First-principles data

According to DFT-PBEsol, ordered Sc$_{0.5}$Ga$_{0.5}$N [R-3m] has a stiffness matrix element C33 of 427.9 GPa, a stiffness matrix element C44 of 84.71 GPa, a ν (Hill average) of 0.292, a longitudinal wave velocity of the polycrystalline aggregate of 7.914 km s⁻¹, a transverse sound velocity v$_t$ of the polycrystalline aggregate of 4.290 km s⁻¹ and an elastic Debye temperature θ$_D$ of 655.6 K.

At the DFT-PBEsol level, TiAg [P4/nmm] (keeping the TiCd lattice) shows a ρ$_{0λ}$ along c of 15.67 10⁻¹⁶ Ω m².